Computed values

Compound, Symmetry, System, Method, Remark, Mean electron effective mass [m_e]
2H-YCuO₂, P6₃/mmc, +1.2% (101̄0) biaxial strain, PBEsol, doubtful, 0.78
monoclinic scandium oxide bromide, C2/m, -, SCAN+rVV10, -, 2.48